Computed values

Compound  Space group  Method  Result
SrMg3Ag9  C2/m  DFT (r2SCAN)  Fermi-level DOS projected onto Sr 4d orbitals (per eV per Sr atom) 0.57; Fermi-level DOS projected onto Ag 4d orbitals (per eV per Ag atom) 0.034
Gd3Cu4Ge4  #71  DFT (r2SCAN)  Fermi-level DOS projected onto Gd 5d orbitals (per eV per Gd atom) 0.32; Fermi-level DOS projected onto Gd 4f orbitals (per eV per Gd atom) 0.021; Fermi-level DOS projected onto Cu 3d orbitals (per eV per Cu atom) 0.087; Fermi-level DOS projected onto Ge 4s orbitals (per eV per Ge atom) 0.013; Fermi-level DOS projected onto Ge 4p orbitals (per eV per Ge atom) 0.18
CuAu6Zn2  #12  DFT (r2SCAN)  Fermi-level DOS projected onto Cu 3d orbitals (per eV per Cu atom) 0.090; Fermi-level DOS projected onto Au 5d orbitals (per eV per Au atom) 0.065; Fermi-level DOS projected onto Zn 3d orbitals (per eV per Zn atom) 0.005
Y2Ni3CuGa4  #115  DFT (r2SCAN)  Fermi-level DOS projected onto Y 4d orbitals (per eV per Y atom) 0.83; Fermi-level DOS projected onto Ni 3d orbitals (per eV per Ni atom) 0.63; Fermi-level DOS projected onto Cu 3d orbitals (per eV per Cu atom) 0.14; Fermi-level DOS projected onto Ga 4s orbitals (per eV per Ga atom) 0.049; Fermi-level DOS projected onto Ga 4p orbitals (per eV per Ga atom) 0.49
Pd2CuAg5  Pbam  DFT (r2SCAN)  Fermi-level DOS projected onto Pd 4d orbitals (per eV per Pd atom) 0.19; Fermi-level DOS projected onto Cu 3d orbitals (per eV per Cu atom) 0.14; Fermi-level DOS projected onto Ag 4d orbitals (per eV per Ag atom) 0.063
Mn2GaGe  #107  DFT (r2SCAN)  Fermi-level DOS projected onto Mn 3d orbitals (per eV per Mn atom) 0.41; Fermi-level DOS projected onto Ga 4s orbitals (per eV per Ga atom) 0.022; Fermi-level DOS projected onto Ga 4p orbitals (per eV per Ga atom) 0.18; Fermi-level DOS projected onto Ge 4s orbitals (per eV per Ge atom) 0.031; Fermi-level DOS projected onto Ge 4p orbitals (per eV per Ge atom) 0.13
La4RuIn  #216  DFT (r2SCAN)  Fermi-level DOS projected onto La 5d orbitals (per eV per La atom) 0.70; Fermi-level DOS projected onto La 4f orbitals (per eV per La atom) 0.075; Fermi-level DOS projected onto Ru 4d orbitals (per eV per Ru atom) 0.27; Fermi-level DOS projected onto In 5s orbitals (per eV per In atom) 0.032; Fermi-level DOS projected onto In 5p orbitals (per eV per In atom) 0.36
NiZr2Se4  Cm  DFT (r2SCAN)  Fermi-level DOS projected onto Ni 3d orbitals (per eV per Ni atom) 0.058; Fermi-level DOS projected onto Zr 4d orbitals (per eV per Zr atom) 0.066; Fermi-level DOS projected onto Se 4p orbitals (per eV per Se atom) 0.012
CaAu10Ga2  Fmmm  DFT (r2SCAN)  Fermi-level DOS projected onto Ca 3d orbitals (per eV per Ca atom) 0.20; Fermi-level DOS projected onto Au 5d orbitals (per eV per Au atom) 0.076; Fermi-level DOS projected onto Ga 4s orbitals (per eV per Ga atom) 0.11; Fermi-level DOS projected onto Ga 4p orbitals (per eV per Ga atom) 0.32
NbRu3  #139  DFT (r2SCAN)  Fermi-level DOS projected onto Nb 4d orbitals (per eV per Nb atom) 0.65; Fermi-level DOS projected onto Ru 4d orbitals (per eV per Ru atom) 0.92
W9C4  #155  DFT (r2SCAN)  Fermi-level DOS projected onto W 5d orbitals (per eV per W atom) 0.51; Fermi-level DOS projected onto C 2p orbitals (per eV per C atom) 0.060
HfIrPdAl  #216  DFT (r2SCAN)  Fermi-level DOS projected onto Hf 5d orbitals (per eV per Hf atom) 0.51; Fermi-level DOS projected onto Ir 5d orbitals (per eV per Ir atom) 0.50; Fermi-level DOS projected onto Pd 4d orbitals (per eV per Pd atom) 0.34; Fermi-level DOS projected onto Al 3p orbitals (per eV per Al atom) 0.40
Ag6Ga  R-3m  DFT (r2SCAN)  Fermi-level DOS projected onto Ag 4d orbitals (per eV per Ag atom) 0.048; Fermi-level DOS projected onto Ga 4s orbitals (per eV per Ga atom) 0.10; Fermi-level DOS projected onto Ga 4p orbitals (per eV per Ga atom) 0.64
Y4GaTeSe2  #10  r2SCAN+rVV10  Fermi-level DOS projected onto Y 4d orbitals (per eV per Y atom) 0.62; Fermi-level DOS projected onto Ga 4s orbitals (per eV per Ga atom) 0.004; Fermi-level DOS projected onto Ga 4p orbitals (per eV per Ga atom) 0.49; Fermi-level DOS projected onto Te 5s orbitals (per eV per Te atom) 0.003; Fermi-level DOS projected onto Te 5p orbitals (per eV per Te atom) 0.075; Fermi-level DOS projected onto Se 4p orbitals (per eV per Se atom) 0.068
FePd3Pt4  #139  DFT (r2SCAN)  Fermi-level DOS projected onto Fe 3d orbitals (per eV per Fe atom) 0.29; Fermi-level DOS projected onto Pd 4d orbitals (per eV per Pd atom) 0.59; Fermi-level DOS projected onto Pt 5d orbitals (per eV per Pt atom) 0.63
LaSc2  #12  DFT (r2SCAN)  Fermi-level DOS projected onto La 5d orbitals (per eV per La atom) 0.96; Fermi-level DOS projected onto La 4f orbitals (per eV per La atom) 0.13; Fermi-level DOS projected onto Sc 3d orbitals (per eV per Sc atom) 1.17
Mg4PtAu  #166  DFT (r2SCAN)  Fermi-level DOS projected onto Pt 5d orbitals (per eV per Pt atom) 0.11; Fermi-level DOS projected onto Au 5d orbitals (per eV per Au atom) 0.029
La4GaSbN  #63  r2SCAN+rVV10  Fermi-level DOS projected onto La 5d orbitals (per eV per La atom) 0.86; Fermi-level DOS projected onto La 4f orbitals (per eV per La atom) 0.12; Fermi-level DOS projected onto Ga 4s orbitals (per eV per Ga atom) 0.022; Fermi-level DOS projected onto Ga 4p orbitals (per eV per Ga atom) 0.63; Fermi-level DOS projected onto Sb 5s orbitals (per eV per Sb atom) 0.008; Fermi-level DOS projected onto Sb 5p orbitals (per eV per Sb atom) 0.10
BaPt3As  #63  DFT (r2SCAN)  Fermi-level DOS projected onto Ba 5d orbitals (per eV per Ba atom) 0.24; Fermi-level DOS projected onto Pt 5d orbitals (per eV per Pt atom) 0.39; Fermi-level DOS projected onto As 4s orbitals (per eV per As atom) 0.096; Fermi-level DOS projected onto As 4p orbitals (per eV per As atom) 0.55
Ho2Ni2Sn  #127  DFT (r2SCAN)  Fermi-level DOS projected onto Ho 5d orbitals (per eV per Ho atom) 0.57; Fermi-level DOS projected onto Ni 3d orbitals (per eV per Ni atom) 0.37; Fermi-level DOS projected onto Sn 5s orbitals (per eV per Sn atom) 0.027; Fermi-level DOS projected onto Sn 5p orbitals (per eV per Sn atom) 0.37
La3Sb2P  #70  r2SCAN+rVV10  Fermi-level DOS projected onto La 5d orbitals (per eV per La atom) 0.060; Fermi-level DOS projected onto La 4f orbitals (per eV per La atom) 0.015; Fermi-level DOS projected onto Sb 5s orbitals (per eV per Sb atom) 0.00; Fermi-level DOS projected onto Sb 5p orbitals (per eV per Sb atom) 0.072; Fermi-level DOS projected onto P 3p orbitals (per eV per P atom) 0.032
Ta2CrAl3  #166  DFT (r2SCAN)  Fermi-level DOS projected onto Ta 5d orbitals (per eV per Ta atom) 0.70; Fermi-level DOS projected onto Cr 3d orbitals (per eV per Cr atom) 1.01; Fermi-level DOS projected onto Al 3p orbitals (per eV per Al atom) 0.11
Zn3Al  P4/mmm  DFT (r2SCAN)  Fermi-level DOS projected onto Zn 3d orbitals (per eV per Zn atom) 0.010; Fermi-level DOS projected onto Al 3p orbitals (per eV per Al atom) 0.25
Ti2Nb3Si4  P21/c  DFT (r2SCAN)  Fermi-level DOS projected onto Ti 3d orbitals (per eV per Ti atom) 0.71; Fermi-level DOS projected onto Nb 4d orbitals (per eV per Nb atom) 0.49; Fermi-level DOS projected onto Si 3p orbitals (per eV per Si atom) 0.070